Simulation summary

a 6-atom Pd cluster on bare ZrN(100), lowest flat-lying form / r²SCAN+rVV10 (remark: the flat form isn't level) / minimum Pd–Pd distance within the cluster: 2.59 Å / nearest-neighbour distance to surface N: 2.07 Å / Bader net charge on the supported cluster (positive = electron-deficient): -2.62 e / net spin magnetisation of the cluster by Hirshfeld partitioning: 0.0 Bohr magnetons / cluster–support adhesion energy, E_adh (gas-phase cluster fixed in the adsorbed geometry as reference, positive for binding): 13.45 eV
aqueous-phase conversion of [Sc(C₂O₄)(H₂O)₅]⁺ to [Sc(C₂O₄)(OH)(H₂O)₄] with release of H⁺, ligand, in any protonation state: oxalate / ωB97M-V/SMD//B3LYP-D4 with 12 explicit outer waters plus a DLPNO-CCSD(T) correction found without them (remark: the same calculation in ωB97M-V/SMD missed its lab check; the method's mean absolute error on like measurements is 1.9 log units) / acid ionization constant (pK_a) at 25 °C: 8.0